r2SCAN+rVV10 predicts that wurtzite Ga0.75Sc0.25N with 4.17% Lu on the cation sublattice (stress-free, one quasi-random Ga34Sc12Lu2N48 cell) has an effective coordination number of N of 3.9 and a mean bond length of N of 1.986 Å.